First-principles data

## reaction Rh(acac)(cod)* → Rh(cod)* + acac* on Rh(211) precovered with 5.6 Al per nm², 1.78 nm² cell, acac: acetylacetonate, cod: 1,5-cyclooctadiene
harmonic transition-state theory on optB88-vdW//rev-vdW-DF2 results
remark: the same calculation in rev-vdW-DF2 missed its lab check on clean surfaces' barriers; no saddle was found on the path; may be too fast, as any rise to the separated fragments isn't counted
log₁₀ of the surface reaction probability per collision from the gas phase at 300 °C: 0.0

## Al(111) with no preadsorbed species, band of the antisymmetric Mo-C stretch of C bonded to Mo and O (3 modes per cell) at the reacting site after the step Mo(CO)6 → Mo(CO)5* + CO*, simulation cell of 1.1 nm²
DFT-PBEsol results
remark: the product may have lower forms
average length of the stretching bonds: 2.040 Å

## diamond cubic Si (space group Fd-3m), In on Si's site next to Sn on Si's site, net spin 1 μB at charge 0 and 0 μB at charge -1
HISS results
remark: the pair isn't bound at some charges; such values missed their lab check
vertical transition energy for radiative electron capture, initial charge state 0: 0.75 eV
vertical electron photoionization energy of the defect in charge state -1: 1.09 eV
vertical luminescence energy for valence-band hole capture, initial defect charge -1: 0.33 eV
vertical photoionisation energy for hole release from charge state 0: 0.67 eV

## N dangling bond (backed by two Si) near the interface of Si2N2O on Si(001), 3.2 Å into the amorphous Si2N2O from interface 2, total charge 0, reaction: N• + H2 → N-H + H
DFT-HSE06 results
remark: one path at one site in one model; only one step of a longer route, starting from an intermediate; not checked against measurements
E_TS − E(DB⁰) − E(H2, gas): 0.56 eV
energy of the final state with respect to the neutral dangling bond plus free H2: -0.36 eV

## ZrC (space group Fm-3m, no. 225), vacancy-mediated silver diffusion, on the Zr sublattice, in a pair with one Zr vacancy
DFT-r2SCAN results
remark: this method missed its lab check; a lower resting form isn't counted; an upper bound; a lower path may be missing
diffusion activation energy at constant vacancy concentration: 1.19 eV

## amorphous Ga2O3, O atom (neighbours Ga at 1.78 Å (which has 4 O), Ga at 1.83 Å (5 O)), defect-free, quenched sample 7
HSE06 ΔSCF on r²SCAN geometries results
remark: not checked against measurements; a learned potential made the glass
O 1s BE shift vs. mean O BE of the defect-free film: -0.40 eV

## hydroxylated monoclinic HfO2(001), with 7.6 bridging OH per nm², reaction O-Zr(C5H5)(NMe2)2* + H2O → O-Zr(C5H5)(NMe2)(OH)* + HNMe2 (co-reactant's ligand exchange; following O-H* + ZrCp(NMe2)3 → O-Zr(C5H5)(NMe2)2* + HNMe2; the grafted Zr is bonded to two O and one OH of the surface), 1.06 nm² cell
HSE06-D3(BJ)//r²SCAN+rVV10 results
theoretical initial band gap E_g of the thin slab with its surface states: 4.64 eV
highest occupied orbital energy E_HOMO of the unreacted slab (vacuum level at zero): -5.83 eV
E_LUMO of the slab vs. vacuum (before the step): -1.19 eV
theoretical thin-slab band gap including surface states at the transition state: 4.49 eV
theoretical post-reaction bandgap of the thin slab with surface states included and any volatile product desorbed: 4.68 eV
highest occupied orbital energy E_HOMO of the reacted slab (vacuum level at zero, any gaseous product desorbed): -6.50 eV

## bare (110)-oriented molybdenum surface, surface Mo atom (bonded to 10 Mo, and to O of the adsorbate; 0.1 Å above the adsorbate-free surface's top heavy atom; one of 3 alike) beside intact adsorbed Si(nPr)(OMe)3, adsorbed at a surface density of 0.65 × 10¹⁴ per cm²
r²SCAN on r²SCAN+rVV10 geometries results
remark: at best metastable, as a reacted form is lower
net Bader charge of the molybdenum atom in the ground state: 0.14 e
QTAIM charge of Mo in the presence of the core hole, including the hole's charge: -0.30 e

## amorphous In-Zn-O with In:Zn = 2:1, Zn atom (bonded to 4 O; 2.37 Å from the defect) at interstitial H (charge -1; as a hydroxyl; nearest metals Zn at 2.4 Å, Zn at 2.5 Å, In at 2.7 Å, In at 2.8 Å and In at 3.0 Å)
DFT-r2SCAN results
remark: not checked against measurements; a learned potential made the glass; metals trap two of the electrons, and in HSE06 such forms are almost never as stable as charge +1; includes a lasting rearrangement of the glass; without the cell's charged background, about 0.2 eV higher per unit of positive charge; with the core hole its sign may differ
initial-state contribution to the Zn 1s binding energy shift from the average over Zn atoms in the defect-free film: -0.09 eV
change in the atom's initial-state Zn 1s binding energy on introducing the defect: -0.06 eV

## wurtzite AlN (space group P63mc), Ta on Al's site, charge +1, 1 unpaired electron, no free-carrier scattering, 1e20 defects/cm³
r²SCAN + T-matrix and Boltzmann transport results
remark: this method missed its lab check on dopants that give free carriers; leaves out scattering by the defect's spin or reorientation; the force constants are rough
mean inverse phonon lifetime at 2 THz from the defect mass difference alone: 6.8 ns⁻¹
mean inverse phonon lifetime at 3 THz from the defect mass difference alone: 110 ns⁻¹
mean inverse phonon lifetime at 4 THz from the defect mass difference alone: 560 ns⁻¹
mean inverse phonon lifetime at 6 THz from the defect mass difference alone: 90 ns⁻¹
mean inverse phonon lifetime at 8 THz from the defect mass difference alone: 56 ns⁻¹
mean inverse phonon lifetime at 12 THz from the defect mass difference alone: 76 ns⁻¹

## bare Ir(111), C atom (bonded to H and 2 C, and to Ir of the surface; C-C 1.44 to 1.48 Å, C-surface Ir 2.23 Å) of intact adsorbed RuCp2, coverage 0.98 per nm²
RPBE ΔSCF on r²SCAN+rVV10 geometries results
remark: its lab check passed, but had no case like this; partly dissociated, with a bond stretched by over 18%; at best metastable, as a reacted form is lower
binding energy of the C 1s photoemission line (zero at the Fermi level, calibrated using one measured line): 284.22 eV

## beta-Si3N4 (space group P63/m), Hf on Si's site next to a vacancy of N, charge 0, spin 1/2, on the N site with 3 Si at a mean 1.73 Å, about Cs symmetry, nucleus: N with 3 Si at 1.73 to 1.74 Å, 5.29 Å from the atom with the most spin, mean of 2 alike
DD-PBE0 on HSE06 geometries results
a_iso(¹⁴N): 1.57 MHz
nitrogen-14 anisotropic hyperfine parameter (A∥ − a)/2: 0.17 MHz
quadrupolar coupling constant C_Q for nitrogen-14: -2.38 MHz
Voronoi atomic spin population ρ: 0.003 electrons

## GaN(10-10) (bare), band of the symmetric Ga-N stretch of N bonded to three Ga and Hf (mixed with the skeletal bend at Ga bonded to four N; 2 modes per cell) at the reacting site after the step Hf(NMe2)4 → Hf(NMe2)3* + NMe2*, simulation cell of 1.0 nm²
r²SCAN+rVV10 results
remark: the product may have lower forms
lower end of the band's harmonic frequency range: 441 cm-1
harmonic wavenumber of the highest mode in the band: 446 cm-1

## SiO2 on (001)-oriented Si, O atom (bonded to 2 Si at 1.62 to 1.64 Å with an angle of 167°; 3.8 Å from the defect's centre; 1.1 Å into the amorphous SiO2 from the interface) at a Si dangling bond (backed by three Si, a model of the Pb1 centre) with added Br (charge 0; at the interface) in a stack
HSE06 ΔSCF results
remark: atoms' shifts narrowly missed their lab check; one small model of the interface
core-level shift (CLS) of O 1s from its mean binding energy inside the pristine (defect-free) amorphous SiO2: -0.69 eV

## N on O's site near the interface of amorphous Al2O3 on amorphous InGaZnO4, 6.5 Å into the amorphous InGaZnO4 from interface 1
TASK results
remark: one site in one model; shallow levels aren't counted; includes a wider rearrangement of the stack; a more oxidized form may be more stable; its depth differs with its charge
stable charge state q at E_F = E_V (amorphous InGaZnO4): 5 e

## reaction Ni(tmeda)Cl2* + Si* → Ni(tmeda)Cl* + SiCl* on Ni/Si-terminated NiSi(010) (axes b < a < c), tmeda: tetramethylethylenediamine
rev-vdW-DF2 results
remark: this method missed its lab check; a lower minimum lies just before the saddle; only an estimate, as no saddle converged; further bonds break past the saddle
E_TS − E_IS, with the reactants adsorbed separately as the initial state: 0.13 eV

## heavily tantalum-doped β-Ga2O3 (C2/m) with dopants occupying 4.17% of the gallium sites (1.6×10²¹ atoms/cm³), periodic supercell, dopant charge state q = 0, site next to 6 O, undoped r2SCAN cell parameters, site point group m, SOC not included
TASK on r²SCAN geometries results
remark: not checked against measurements; dopant states pin the Fermi level, so the carrier count is an estimate
atom-projected weight of Ta at the conduction band edge E_C: 11 %
minority-spin CBM minus majority-spin CBM: -0.033 eV

## amorphous In-Ga-O with In:Ga = 1:2, O atom (bonded to 3 In and 1 Ga; 3.74 Å from the defect) at an O vacancy (charge +2; the missing O was bonded to 2 In and 1 Ga; nearest metals Ga at 2.2 Å, In at 2.5 Å, Ga at 2.5 Å, In at 2.9 Å and In at 3.5 Å)
DFT-r2SCAN results
remark: not checked against measurements; a learned potential made the glass; without the cell's charged background, about 0.2 eV higher per unit of positive charge; with the core hole its sign may differ
initial-state contribution to the O 1s binding energy shift from the average over O atoms in the defect-free film: -0.58 eV
change in the atom's initial-state O 1s binding energy on introducing the defect: -0.30 eV

## As vacancy near the interface of Al2O3 on cation-terminated In0.5Ga0.5As(001), interface 1, upper (001) surface of In0.5Ga0.5As, cation-terminated, adjoining Al2O3: site 7.9 Å within In0.5Ga0.5As, bonded to 2 Ga + 2 In
DFT-HSE06 results
remark: one site in one model; this method missed its lab check
isotropic Ga-69 hyperfine coupling constant of the atom with the largest spin density, charge state -2: 956.8 MHz

## aqueous oxidation of the Si-H bond of SiH-H on an edge of a ten-atom cage cut from silicon and capped with H, as on a (100) face (a cluster model of silicon) by H2SO5, +3 explicit H2O, [preassociated etchant] = 1 M, one-step oxidation
ωB97M-V/SMD//B3LYP-D4 results
remark: this method missed its lab check; B3LYP-D4 and ωB97M-V disagree, so the saddle may be misplaced; probably too high, as this functional overestimates saddles with a long O-O bond
gas-phase electronic contribution to ΔG‡ at 25 °C: 133.1 kJ mol⁻¹
ΔΔG‡_solv (continuum model, 25 °C): -36.7 kJ mol⁻¹
vibrational zero-point term in the activation Gibbs energy at T = 25 °C: -8.9 kJ mol⁻¹
thermal enthalpy correction to ΔG‡ (excluding ZPE) at 25 °C: 3.8 kJ mol⁻¹
entropy term (-TΔS) of the free energy barrier at 25 °C: 48.6 kJ mol⁻¹

## hydroxylated anatase TiO2(001), with 4.7 terminal OH per nm², surface O atom (bonded to Ti, and to Si of the adsorbate; accepting an H bond from O; 0.1 Å above the adsorbate-free surface's top heavy atom) beside the adsorbed product of the step O-H* + SiH2Cl2 → O-SiH2Cl* + HCl, coverage 0.78 per nm²
HSE06 ΔSCF on r²SCAN+rVV10 geometries results
remark: its lab check passed, but had no case like this; the real surface's full reconstruction is left out; the product may have lower forms
binding energy E_b of the oxygen 1s level with respect to the vacuum level of the surface without adsorbates (calibrated to one measured line): 536.69 eV
O 1s CLS relative to the substrate component: 0.94 eV

## (101) face of α-cristobalite (SiO2) bearing 4.9 single silanols (≡Si–OH) per square nanometre, reaction O-H* + Ta(NtBu)(NMe2)3 → O-Ta(NtBu)(NMe2)2* + HNMe2 (first ligand exchange), simulation cell of area 1.63 nm²
r²SCAN+rVV10 results
highest occupied orbital energy E_HOMO of the reacted slab (vacuum level at zero, any gaseous product desorbed): -5.44 eV
E_LUMO of the reacted slab vs. vacuum (any gas-phase product removed): -1.04 eV
post-step minus pre-step surface dipole moment per cell (outward positive, any released gas excluded): 0.66 e Å

## amorphous Al2O3 with 7.2 OH groups/nm², surface O atom (bonded to Al, and to Si of the adsorbate; 0.1 Å below the adsorbate-free surface's top heavy atom) beside the adsorbed product of the step O-H* + SiH3(NiPr2) → O-SiH3* + HNiPr2, adsorbed at a surface density of 0.90 × 10¹⁴ per cm²
r²SCAN on r²SCAN+rVV10 geometries results
remark: one small patch, and a learned potential made the glass; the surface is metastable, as it has a lower form; the product may have lower forms
net Bader charge of the oxygen atom in the ground state: -1.62 e
QTAIM charge of O in the presence of the core hole, including the hole's charge: -0.89 e

## Si-H bond of Si(OSiH3)(SiH3)2-H, a cluster model of silicon's native oxide, cleaved in water by OH⁻ with N(CH3)4⁺, associative reaction path, 1 M etchant as a preformed complex, 3 added explicit waters
LC-ωPBE-D3(BJ)/SMD//B3LYP-D4 results
remark: this method missed its lab check; the change with temperature is unreliable; rough, as its top isn't a saddle
log10 of the per-bond transition state theory rate in s⁻¹ at 80 °C with 1 M preformed etchant complex: 5.0

## 4H-SiC (space group P63mc, no. 186), Sc_Si-B_Si associate, 4H polytype, charge 0, C1 symmetry, local vibrational mode: the 2nd highest of 3, mostly of atoms other than the defect's B, in a phonon gap
RPBE at r²SCAN's lattice results
remark: its lab check passed, but had no case like this
ω_harm: 670 cm-1

## bare Ru(0001), band of the torsion of CH3 bonded to N (the higher in wavenumber of 2 such; 6 modes per cell) at the reacting site after the step Ta(NMe2)5 → Ta(NMe2)4* + NMe2*, 1.0 nm² cell
rev-vdW-DF2 results
remark: such values missed their lab check in r2SCAN+rVV10; the product may have lower forms
intensity-weighted ⟨ν̃_harm⟩: 374 cm-1

## Al8SbAs7 (space group F-43m, no. 216), H_As defect, ordered alloy, 24g Wyckoff site, 4-fold Al coordination, average bond length 2.47 Å
DFT-r2SCAN results
net atomic charge of H from Bader analysis, defect charge state +2: -0.83 e
net atomic charge of H from Bader analysis, defect charge state 0: -0.82 e
net atomic charge of H from Bader analysis, defect charge state -1: -0.83 e

## hexagonal La2O3 (space group P-3m1), N on O's site next to Zr on La's site, charge 0, on the O site with 4 La at 2.37 to 2.45 Å
DFT-r2SCAN results
remark: such values missed their lab check, which had only other elements
initial-state La 3d core-level binding-energy shift relative to the perfect crystal, averaged over 3 atoms 2.8 Å from the defect center: -0.07 eV
initial-state La 3d core-level binding-energy shift relative to the perfect crystal, averaged over 2 atoms 4.2 Å from the defect center: 0.09 eV
initial-state La 3d core-level shift ΔE_B with respect to the perfect crystal for the atom at 4.6 Å from the defect centre: 0.05 eV

## β-ZrF4(100) with one extra ZrF4 unit, reaction Zr(CH3COO)* + 3 F* → ZrF3(CH3COO)(g) at the added Zr atom (originally bonded to 6 F), cell area 1.54 nm²
ωB97M-V//r²SCAN+rVV10 results
remark: not checked against measurements
energy required for desorption of the etch product: 2.81 eV

## TiAl (space group P4/mmm, no. 123), L1_0, uniaxial tensile stress along [110] with the remaining stress components relaxed to zero
DFT-r2SCAN results
remark: past the first instability in r2SCAN
transverse strain ε_⊥ orthogonal to [001] and the load under an applied tensile strain of 7.5%: -0.7 %
transverse strain ε_⊥ orthogonal to [001] and the load under an applied tensile strain of 10%: -0.8 %
transverse strain ε_⊥ orthogonal to [001] and the load under an applied tensile strain of 12.5%: -1.0 %
transverse strain ε_⊥ orthogonal to [001] and the load under an applied tensile strain of 13.9%: -1.0 %
transverse strain ε_⊥ orthogonal to [001] and the load under an applied tensile strain of 15%: -1.1 %
transverse strain ε_⊥ orthogonal to [001] and the load under an applied tensile strain of 15.6%: -1.1 %

## product complex of the gas-phase protolysis TaCp(CO)4 + PH3 → Ta(PH2)(CO)4 + CpH, calculated as a singlet
PW6B95-D3(BJ)//ωB97X-D3(BJ) results
remark: not checked against measurements
H(298 K) − ΣH(free reactants, 298 K): 83.9 kJ mol⁻¹

## MgZnO2 (space group Pmc21, no. 26), C_O defect, ordered alloy structure, 2a position with a local environment of 2 Mg and 2 Zn, site–neighbour distances averaging 1.98 Å
DFT-r2SCAN results
d_min(C–Zn), q = 0: 1.95 Å
carbon displacement from the lattice site in the 0 charge state: 0.19 Å